Computed values

Formula  System  Theory  Remark  Magnetic moment of the Ni solute [μB]
Ni at the Σ5 (210)[001] symmetric tilt grain boundary in fcc Rh  substituting for Rh, 1.24 solute atoms per nm²  LDA  the functionals differ on the solute's moment  0.00